Calculated properties

Si₂H₆* → 2 SiH₃* on Cl-precovered Mo(110) (8.9 Cl/nm²), 1.12 nm² cell by r²SCAN+rVV10//rev-vdW-DF2 (remark: the same calculation in rev-vdW-DF2 missed its lab check on clean surfaces' barriers; an adsorbed state may be short-lived; the layer rearranges into a higher form than its reference, and a lower one may exist; only an estimate, as no saddle converged) -> transition-state energy relative to the adsorbed reactant 1.18 eV
the reaction CCN* → C2* + N* on Al/Rh-terminated RhAl(110) by r²SCAN+rVV10//rev-vdW-DF2 (remark: the same calculation in rev-vdW-DF2 missed its lab check) -> transition-state energy relative to the adsorbed reactant 2.02 eV
dissociation of adsorbed SiH₄ into adsorbed SiH₃ and H on Cl-precovered Rh(111) (7.0 Cl atoms per nm²), 1.01 nm² cell by optB88-vdW//rev-vdW-DF2 (remark: the same calculation in rev-vdW-DF2 missed its lab check on clean surfaces' barriers; an adsorbed state may be short-lived; it may split as it lands) -> transition-state energy relative to the adsorbed reactant 0.03 eV
dissociation of adsorbed HCOOH into adsorbed HCOO and H on Ru(10-11) by r²SCAN+rVV10//rev-vdW-DF2 (remark: the same calculation in rev-vdW-DF2 missed its lab check) -> transition-state energy relative to the adsorbed reactant 0.55 eV, ETS relative to the gas-phase reactant -0.81 eV
C₂H₅* fragmentation step giving CH₃* + CH₂* on an Ir(111) slab by optB88-vdW//rev-vdW-DF2 (remark: the same calculation in rev-vdW-DF2 missed its lab check) -> transition-state energy relative to the adsorbed reactant 1.50 eV
SiF₃CH₃* → SiF₂CH₃* + F* on Si-terminated tetragonal MoSi₂(112) with 14.5 F/nm² preadsorbed, 1.24 nm² cell by rev-vdW-DF2 (remark: this method missed its lab check on clean surfaces' barriers; the surface itself rearranges; the layer rearranges into a lower form than its reference; an adsorbed state may be short-lived; the layer has a lower arrangement that the search missed; counts from the reactant's rearranged layer; the top may be too high, as its layer is in a higher form than the reactant's; may include a further rebuilding of the surface) -> transition-state energy relative to the adsorbed reactant 2.51 eV
reaction Ti(cyclo[CCHCHCHCH])* → Ti* + cyclo[CCHCHCHCH]* on Si-terminated TiSi(210) (axes b < c < a) by optB88-vdW//rev-vdW-DF2 (remark: the same calculation in rev-vdW-DF2 missed its lab check) -> transition-state energy relative to the adsorbed reactant 1.61 eV
the reaction WO* → W* + O* on W(110) by RPBE//rev-vdW-DF2 -> transition-state energy relative to the adsorbed reactant 0.95 eV
N(CH₃)₂ group transfer from adsorbed Al(N(CH₃)₂)(CH₃) to the Al-terminated Al₃Ti(110) surface leaving adsorbed Al(CH₃) by rev-vdW-DF2 (remark: this method missed its lab check) -> transition-state energy relative to the adsorbed reactant 0.78 eV
reaction Al(N(CH3)2)2Cl* → Al(N(CH3)2)Cl* + N(CH3)2* on Al-terminated θ-CuAl2(001) by optB88-vdW//rev-vdW-DF2 (remark: the same calculation in rev-vdW-DF2 missed its lab check) -> transition-state energy relative to the adsorbed reactant 0.52 eV, ETS relative to the gas-phase reactant -2.38 eV
the reaction HCN* → CN* + H* on Si-terminated C49-TiSi2(021) (axes a < c < b) by r²SCAN+rVV10//rev-vdW-DF2 (remark: the same calculation in rev-vdW-DF2 missed its lab check) -> transition-state energy relative to the adsorbed reactant 1.04 eV, ETS relative to the gas-phase reactant -0.98 eV
Al₃Sc(111), Al/Sc-terminated: CN* → C* + N* by optB88-vdW//rev-vdW-DF2 (remark: the same calculation in rev-vdW-DF2 missed its lab check; the surface itself rearranges) -> transition-state energy relative to the adsorbed reactant 0.71 eV
SiCl₃(a) → SiCl₂(a) + Cl(a) on CoSi(100)-Co/Si by optB88-vdW//rev-vdW-DF2 (remark: the same calculation in rev-vdW-DF2 missed its lab check; the top lies below the separated reactants or products) -> transition-state energy relative to the adsorbed reactant 0.13 eV
reaction CH₃NCH* → CH₂NCH* + H* on Ru/Si-terminated CsCl-type RuSi(110) by optB88-vdW//rev-vdW-DF2 (remark: the same calculation in rev-vdW-DF2 missed its lab check) -> transition-state energy relative to the adsorbed reactant 1.33 eV
the reaction HMe-amd* → Me-amd* + H* on Ni(111), HMe-amd: N,N'-dimethylacetamidine, Me-amd: N,N'-dimethylacetamidinate by RPBE//rev-vdW-DF2 (remark: the reactant is unbound in this method, so this means little) -> transition-state energy relative to the adsorbed reactant 0.27 eV
reaction Ru(Me-amd)2(CO)* → Ru(Me-amd)(CO)* + Me-amd* on Al-terminated RuAl(100), Me-amd: N,N'-dimethylacetamidinate by rev-vdW-DF2 (remark: this method missed its lab check; the barrier may be too low, as DFT didn't follow the whole path) -> transition-state energy relative to the adsorbed reactant 0.39 eV
NH₂* dissociation to NH* and H* on the Mo/N termination of β-Mo₂N(001) by optB88-vdW//rev-vdW-DF2 (remark: the same calculation in rev-vdW-DF2 missed its lab check) -> transition-state energy relative to the adsorbed reactant 1.15 eV
reaction cyclo[C(CCH2)CCHCHCH]* → cyclo[C(C)CCHCHCH]* + CH2* on Ni/Si-terminated NiSi(111) by optB88-vdW//rev-vdW-DF2 (remark: the same calculation in rev-vdW-DF2 missed its lab check; the barrier may be too low, as DFT didn't follow the whole path) -> transition-state energy relative to the adsorbed reactant 1.48 eV